TlAuS2 in P4/mbm by DFT-r2SCAN -> net magnetic moment 0.0 μB/atom
Cs10MoAs14O2S2I2 in P1 by DFT-r2SCAN -> net magnetic moment 0.0 μB/atom
Ru2VO7 in P42/mmc by r2SCAN+rVV10 -> net magnetic moment 0.0 μB/atom
YCu2O4 in C2/c by r2SCAN+U -> net magnetic moment 0.0 μB/atom
Ag3CuTeSe in I213 by HSE06+D3 -> net magnetic moment 0.0 μB/atom
KNaRuO4 in Pna21 by DFT-r2SCAN -> net magnetic moment 0.0 μB/atom
Ca2NiSi3 in Fmmm by DFT-r2SCAN -> net magnetic moment 0.0 μB/atom
CeVSe3 in Cmcm by DFT-r2SCAN -> net magnetic moment 0.6 μB/atom
CuSnO3 in P21/c by r2SCAN+rVV10 -> net magnetic moment 0.0 μB/atom
NiSi2Se5F in P-1 by r2SCAN+rVV10 (remark: the magnetic order is undecided) -> net magnetic moment 0.1 μB/atom
Y2AgCuO4 in P-4m2 by DFT-r2SCAN -> net magnetic moment 0.0 μB/atom
CoGeS3 in C2221 by DFT-r2SCAN -> net magnetic moment 0.0 μB/atom
PdSn in P63/mmc by DFT-r2SCAN -> net magnetic moment 0.0 μB/atom
Sb2O3 in P212121 by DFT-r2SCAN -> net magnetic moment 0.0 μB/atom
SrRh2Se4 in P21/m by DFT-r2SCAN -> net magnetic moment 0.0 μB/atom
CaAgCoF6 in C2/c by r2SCAN+U (remark: the magnetic order is undecided) -> net magnetic moment 0.0 μB/atom